Task: estimate the r2SCAN result for Fe substituting for Ti (FeTi) in ordered PbZr0.5Ti0.5O3 (R3m).
Answer: Bader charge on Fe for defect charge state q = +1 1.98 e, Bader charge on Fe for defect charge state q = -1 1.88 e and Bader charge on Fe for defect charge state q = -2 1.53 e